Calculated properties

Task: estimate the PBEsol result for a neutral H interstitial in Zr3TiN4 (I4/mmm) (32-atom cell).
Answer: density of states within about 0.4 eV of the Fermi level 0.373 states/eV per atom

Task: estimate the EAM (force field) result for Ti4Cu2Al3Pt (Amm2, No. 38).
Answer: transverse speed of sound in a polycrystal 2.222 km/s and elastic Debye temperature 295.4 K

Q: What does rVV10 give for MoReS3Se (P2/m, No. 10)?
A: The formation energy is -0.60 eV per atom.

Task: estimate the r2SCAN result for a neutral tellurium vacancy (VTe) in NaAu3HfTe4 (P-43m, No. 215) (36-atom host supercell).
Answer: mean outward shift of the defect site's first shell of neighbours -0.776 Å and largest shift of a host atom 1.038 Å

Task: estimate the HSE06 result for Ti substituting for Hf in Hf2CoNi (P4/mmm) (1 in 16) (remark: doubtful: the cells may differ in a second way, such as a distortion that only some of them made, so their differences needn't come from the stated change).
Answer: substitution energy -0.04 eV

Task: estimate the PBEsol result for an antimony substitutional on selenium (SbSe) (next to 3 Mg and 1 Zn) in Mg2CdZn2Se5 (Imm2, No. 44) (2.86% Sb substitution).
Answer: net spin moment of the cell 1 μB and largest spin moment on one atom 0.260 μB

Task: estimate the r2SCAN result for ScCo2Zn (Cmcm, No. 63) (remark: doubtful: it relaxed to a cell whose proportions differ from the given one's by over 8%).
Answer: longitudinal speed of sound in a polycrystal 4.578 km/s, transverse speed of sound in a polycrystal 1.988 km/s and elastic Debye temperature 278.6 K

Task: estimate the MACE-MPA-0 (machine-learned potential) result for a (001) slab of BaPd4Ge4 (I4/m, No. 87) (4.8 Å thick film).
Answer: surface energy 0.53 J/m²